Crystal  Symmetry  Theory  Result
Li2Ba2ThS5  C2/m  r2SCAN+rVV10 shifted to the HSE06 gap  n(589 nm) at 28° from the a axis 2.27; index of refraction for b-polarized light (589 nm) 2.37; refractive index (589 nm, 56° from c) 2.37
ordered K1.5Li0.5NpSe3  C2/m  r2SCAN+rVV10 shifted to the HSE06 gap  RI (λ = 589 nm, ⊥ ab plane) 2.29; refractive index at 589 nm for light polarized at 25° to b 2.56; n(589 nm) at 25° from the a axis 2.59
RbSrHoBr6  P-31c  r2SCAN+rVV10 shifted to the HSE06 gap  refractive index at 589 nm (E ⊥ c) 1.74; c-axis refractive index at 589 nm 1.73
Ag2Bi2O2SeS  P4mm  r2SCAN shifted to the HSE06 gap  refractive index at 589 nm (E ⊥ c) 3.61; c-axis refractive index at 589 nm 3.45